Computed values

An O atom (of a hydroxyl; neighbours Ga at 1.93 Å (which has 4 O), Ga at 1.98 Å (4 O); H at 0.975 Å; 0.98 Å from the defect) at interstitial H (charge +1; as a hydroxyl; nearest metals Ga at 2.4 Å, Ga at 2.5 Å, Zn at 2.8 Å, In at 3.4 Å and Zn at 3.5 Å) in amorphous mixed oxide of indium, gallium and zinc in the atomic proportions 1:3:6 was studied in HSE06 ΔSCF on r2SCAN geometries (remark: a learned potential made the glass; without the cell's charged background, about 0.2 eV higher per unit of positive charge), where its core-level O 1s binding-energy shift (relative to its element's mean in the defect-free film) equals 2.64 eV.

An O atom (in O4Ru; bonded to Ru; one of 2 alike) of reacted RuO4 (turned into CH3O4Ru (with CH3 from the slab, on Si)) on α-cristobalite SiO2(101) surface with 4.9 Si-CH3 groups per nm² (coverage 0.61 per nm²) was studied in HSE06 ΔSCF on r2SCAN+rVV10 geometries (remark: not checked against measurements; other products may be lower; less sure, as electrons probably drifted into a level that the hole pulls down), where its core-level O 1s binding-energy shift (relative to O bonded to Ru in gaseous RuO4) equals -2.33 eV.

Within HSE06 ΔSCF, an O atom (bonded to 1 C at 1.34 Å and 1 Si at 1.64 Å with an angle of 139°; bonded to the added C; 1.3 Å into the amorphous SiO2 from the interface) at interstitial C (charge -1; spin moment 1 μB; 1.2 Å into the amorphous SiO2 from the interface) in a stack of SiO2 on (1-100)-oriented SiC (4H polytype) (remark: atoms' shifts narrowly missed their lab check; one small model of the interface; the mean of any spin-split line) is found to have a core-level O 1s binding-energy shift (relative to the mean line inside the amorphous SiO2 without the defect) of -0.80 eV.

An O atom (bonded to 2 Si at 1.60 to 1.63 Å with an angle of 137°; 2.6 Å from the defect's centre; 1.5 Å into the amorphous SiO2 from the interface) at interstitial H (charge +1; 0.3 Å into the Si from the interface) in a stack of SiO2 on (001) silicon (model 2) was studied in HSE06 ΔSCF (remark: atoms' shifts narrowly missed their lab check; one small model of the interface), where its core-level O 1s binding-energy shift (relative to the mean line inside the amorphous SiO2 without the defect) equals 0.21 eV.

Within r2SCAN ΔSCF, an O atom (neighbours Ga at 1.81 Å (which has 4 O), Zn at 1.98 Å (4 O), In at 2.08 Å (5 O)) in amorphous In-Ga-Zn oxide (In:Ga:Zn = 1:4:1) (defect-free, quenched sample 4) (remark: not checked against measurements; a learned potential made the glass) is found to have a core-level O 1s binding-energy shift (relative to its element's mean in the defect-free film) of -0.10 eV.

Within HSE06 ΔSCF, an O atom (bonded to 2 Hf at 1.94 to 1.98 Å with an angle of 165°; 3.3 Å from the defect's centre; 2.3 Å into the amorphous HfO2 from the interface) at a Ge dangling bond (backed by two Ge and one O) with added F (charge 0; 0.2 Å into the amorphous HfO2 from the interface) in a stack of HfO2 film on the Ge(001) substrate (remark: atoms' shifts narrowly missed their lab check; one small model of the interface) is found to have a core-level O 1s binding-energy shift (relative to the mean line inside the amorphous HfO2 without the defect) of -0.95 eV.

Within LAK ΔSCF on r2SCAN geometries, an O atom (neighbours Zn at 2.05 Å (which has 5 O), In at 2.13 Å (6 O), In at 2.14 Å (6 O), In at 2.28 Å (6 O); 2.55 Å from the defect) at an O vacancy holding one H (charge -1; as H on metal; the missing O was bonded to 1 In and 3 Zn; nearest metals Zn at 1.3 Å, In at 2.0 Å, Zn at 2.1 Å, Zn at 2.3 Å and Zn at 3.1 Å) in In-Zn-O in the amorphous phase (In:Zn at. ratio 1:3) (remark: not checked against measurements; a learned potential made the glass; it may ionize in a larger cell; metals trap two of the electrons, and in HSE06 such forms are almost never as stable as charge +1; without the cell's charged background, about 0.2 eV higher per unit of positive charge) is found to have a core-level O 1s binding-energy shift (relative to its element's mean in the defect-free film) of -0.59 eV.

An O atom (bonded to 1 H at 0.99 Å and 2 In at 2.08 to 2.14 Å; bonded to the added H; 1.0 Å into the amorphous InGaZnO4 from the interface) at a Ga vacancy with added 2 H (charge -1; 2.4 Å into the amorphous InGaZnO4 from the interface) in a stack of amorphous SiO2 on amorphous InGaZnO4 was studied in HSE06 ΔSCF (remark: atoms' shifts narrowly missed their lab check; one small model of the interface; includes a wider rearrangement of the stack; atoms move off their sites), where its core-level O 1s binding-energy shift (relative to the mean line inside the amorphous InGaZnO4 without the defect) equals 0.67 eV.

Within PBEsol ΔSCF on HSE06 geometries, an O atom (bonded to 2 Si at 1.64 to 1.65 Å with an angle of 139°; 2.3 Å from the defect's centre; 2.6 Å into the amorphous SiO2 from the interface at the Ga face (0001) of GaN) at an O vacancy (charge 0; 0.7 Å into the amorphous SiO2 from the interface at the Ga face (0001) of GaN) in a stack of SiO2/GaN stack with interfaces on the polar GaN faces (remark: atoms' shifts narrowly missed their lab check; one small model of the interface) is found to have a core-level O 1s binding-energy shift (relative to the mean line inside the amorphous SiO2 without the defect) of -0.34 eV, an initial-state part of the O 1s shift (relative to the mean line inside the amorphous SiO2 without the defect) of 0.21 eV and a final-state (screening) part of the O 1s shift (relative to the mean line inside the amorphous SiO2 without the defect) of -0.55 eV.

An O atom (in O4Ru; bonded to Ru) of reacted RuO4 (inserted into a surface bond) on Ge(100)-(2×1), with one Cl on each dimer atom (coverage 0.78 per nm²) was studied in PBEsol ΔSCF on r2SCAN+rVV10 geometries (remark: not checked against measurements; other products may be lower; less sure, as electrons probably drifted into a level that the hole pulls down), where its core-level O 1s binding-energy shift (relative to O bonded to Ru in gaseous RuO4) equals -2.79 eV.

Within HSE06 ΔSCF on r2SCAN+rVV10 geometries, a surface O atom (bonded to H and 2 La, and to Hf of the adsorbate; 0.1 Å above the adsorbate-free surface's top heavy atom) beside intact adsorbed HfCl4 on hydroxyl-covered hexagonal La2O3(0001) bearing 10.0 OH groups per square nanometer (coverage 0.83 per nm²) (remark: its lab check passed, but had no case like this; one of several forms of this termination; the surface is metastable, as it has a lower form; the substrate's O line converged slowly; a bond of the surface opens; a little less sure, as it converged slowly) is found to have a core-level O 1s binding-energy shift (relative to the substrate's own line) of 3.05 eV.

Within HSE06 ΔSCF on r2SCAN geometries, the O atom (of those within 4 Å) whose 1s level changes most at an O vacancy holding one H (charge -1; with two electrons trapped on metals) in amorphous mixed oxide of indium, gallium and zinc in the atomic proportions 2:1:2 (remark: not checked against measurements; a learned potential made the glass; without the cell's charged background, about 0.2 eV higher per unit of positive charge; most sites may ionize in a larger cell; some sites aren't minima in HSE06; some sites include a lasting rearrangement of the glass; most sites are probably less stable than at charge +1) is found to have a core-level O 1s binding-energy shift (relative to its element's mean in the defect-free film, mean over the 3 sites where it's bonded to 1 In and 3 Zn) of -0.57 eV.